Simulation summary

- AlLiRb2P2 (No. 72): r2SCAN+rVV10 avg. Bader vol. (Rb) 28.1 Å^3, avg. Bader vol. (Li) 3.9 Å^3, avg. Bader vol. (Al) 6.5 Å^3, avg. Bader vol. (P) 39.9 Å^3
- AgYF4 (No. 65): r²SCAN avg. Bader vol. (Ag) 20.4 Å^3, avg. Bader vol. (Y) 13.0 Å^3, avg. Bader vol. (F) 17.4 Å^3
- C11H11ClN2O6S (No. 2): r2SCAN+rVV10 avg. Bader vol. (C) 10.2 Å^3, avg. Bader vol. (H) 5.3 Å^3, avg. Bader vol. (O) 16.9 Å^3, avg. Bader vol. (N) 12.5 Å^3, avg. Bader vol. (S) 5.8 Å^3, avg. Bader vol. (Cl) 5.5 Å^3
- Mo6VNb (No. 38): r²SCAN avg. Bader vol. (Nb) 14.2 Å^3, avg. Bader vol. (V) 11.0 Å^3, avg. Bader vol. (Mo) 16.6 Å^3
- V6CN2 (No. 136): r²SCAN avg. Bader vol. (V) 11.0 Å^3, avg. Bader vol. (C) 11.2 Å^3, avg. Bader vol. (N) 9.8 Å^3
- Pt3RhY2Ge4 (No. 115): r²SCAN avg. Bader vol. (Y) 15.4 Å^3, avg. Bader vol. (Rh) 18.6 Å^3, avg. Bader vol. (Pt) 23.2 Å^3, avg. Bader vol. (Ge) 15.4 Å^3
- Ca4S3Cl2 (No. 12): r2SCAN+rVV10 avg. Bader vol. (Ca) 13.3 Å^3, avg. Bader vol. (S) 35.1 Å^3, avg. Bader vol. (Cl) 33.2 Å^3
- AlCu2RuSc4 (No. 166): r²SCAN avg. Bader vol. (Sc) 11.4 Å^3, avg. Bader vol. (Ru) 27.8 Å^3, avg. Bader vol. (Cu) 20.9 Å^3, avg. Bader vol. (Al) 24.5 Å^3